r2SCAN run on Y3Rh4Sn in R-3m finished: free-carrier plasma energy without interband screening = 3.57 eV, minimum unscreened plasma energy over polarizations = 3.50 eV, lowest plasmon energy = 12.23 eV, solar absorptance αs (opaque) = 45 %, fraction of daylight transmitted by a 10-nm-thick film = 39 %, hyperbolic bandwidth = 0.00 eV
r2SCAN run on trigonal Pt₂AcLiSi₂ in P3̄m1, trigonal finished: free-carrier plasma energy without interband screening = 4.86 eV, minimum unscreened plasma energy over polarizations = 4.40 eV, lowest plasmon energy = 14.16 eV, solar absorptance αs (opaque) = 44 %, fraction of daylight transmitted by a 10-nm-thick film = 31 %, hyperbolic bandwidth = 0.00 eV
r2SCAN run on Mn2Ni2IrPtAl2 in P-4m2 finished: free-carrier plasma energy without interband screening = 5.59 eV, minimum unscreened plasma energy over polarizations = 5.51 eV, lowest plasmon energy = 18.00 eV, localized surface plasmon resonance quality factor −ε1/ε2 at 633 nm = 0.03, solar absorptance αs (opaque) = 42 %, fraction of daylight transmitted by a 10-nm-thick film = 33 %
r2SCAN run on Ca7Sb3N2 in Cmmm finished: free-carrier plasma energy without interband screening = 1.94 eV, minimum unscreened plasma energy over polarizations = 1.38 eV, lowest plasmon energy = 12.81 eV, solar absorptance αs (opaque) = 73 %, fraction of daylight transmitted by a 10-nm-thick film = 68 %, hyperbolic bandwidth = 0.10 eV